| crystal | space group | system | theory | remark | result |
|---|---|---|---|---|---|
| SrNiIn₄ | Cmcm, orthorhombic | geometry optimized at the r²SCAN level, axis convention a < c < b | PBEsol | - | ρ₀λ product along a (constant mean free path approximation) 11.9 ×10⁻¹⁶ Ω m²; b-axis ρ₀λ figure of merit in the constant-mean-free-path approximation 22.8 ×10⁻¹⁶ Ω m²; ρ₀λ product along c (constant mean free path approximation) 17.2 ×10⁻¹⁶ Ω m²; product of bulk resistivity and electron mean free path ρ0λ (constant λ, conductivity averaged over directions) 16.2 ×10⁻¹⁶ Ω m² |
| SiClI₂⁺ → SiI₂⁺ + Cl (gas phase) | - | - | ωB97M-V//ωB97X-D3(BJ) | not checked against measurements | energy change on dissociation at 0 K 4.27 eV |
| Cu₂O(100) with 5.6×10¹⁴ cm⁻² bridging OH (copper native oxide model) | - | reaction [C2H3O2]* + Ru(tmm)(CO)3 → [C2H3O2]Ru(tmm)(CO)2* + CO (Ru(tmm)(CO)3 = tricarbonyl(trimethylenemethane)ruthenium) at a full inhibitor layer of acetic acid (bound by AcOH + OH* → C2H3O2* + H2O; 5.6 per nm²), 1.43 nm² of surface per supercell | HSE06-D3(BJ)//r2SCAN+rVV10 | not checked against measurements; an unconfirmed saddle | transition-state energy relative to the separated reactants 1.28 eV; activation energy from the adsorbed state 1.72 eV |
| the reaction MoO(NH)Cl2* → MoOCl2* + NH* on Mo/N-terminated β-Mo2N(001) | - | - | r2SCAN+rVV10//rev-vdW-DF2 | this method puts whole depositions too far uphill | reaction energy with each species adsorbed separately 0.53 eV |
| 4H-Ag | P63/mmc | - | r2SCAN + Boltzmann transport with electron-phonon scattering | - | phonon-limited electrical resistivity along a at 295 K 1.94 μΩ cm; ρc(295 K), phonon-limited 1.87 μΩ cm; electron-phonon resistivity ρe-ph at 295 K (inverse of the orientationally averaged conductivity) 1.92 μΩ cm; electron mean free path at 295 K, ρλ/ρph 44.9 nm |
| InGaZnO4 | P2/m | interstitial F, with its cations ordered, in its lowest form at each charge | HSE06 | not checked against measurements | relaxation volume (charge state -1, electron reservoir at the VBM) 6.4 Å^3; ΔV_rel (q = -1, EF = EC) 2.7 Å^3; slope of defect formation energy vs. (001) biaxial tensile strain, charge state -1, Fermi level at VBM -199 meV/%; strain derivative of the defect formation energy under uniaxial tension along [100], charge state -1, Fermi level at the VBM -45 meV/% |
| clean TiN(100) slab | - | surface Ti atom (bonded to 5 N, and to O of the adsorbate; 0.5 Å above the adsorbate-free surface's top heavy atom; one of 3 alike) beside reacted O3 (split into 3 × O (on Ti)), adsorbed at an areal density of 0.86/nm² | PBEsol ΔSCF on r2SCAN+rVV10 geometries | its lab check passed, but had no case like this; other products may be lower | Ti 2p3/2 relative binding energy (substrate line set to zero) 0.00 eV |
| bare Rh(111) surface | - | surface Rh atom (bonded to 9 Rh, and to Mo of the adsorbate; 0.1 Å above the adsorbate-free surface's top heavy atom) beside the adsorbed product of the step MoO2Cl2 → MoO2Cl* + Cl*, adsorbed at an areal density of 1.01/nm² | r2SCAN on r2SCAN+rVV10 geometries | the product may have lower forms | ground-state q_Bader(Rh) -0.24 e; Bader charge on Rh in the core-hole state, including the charge of the hole -0.33 e |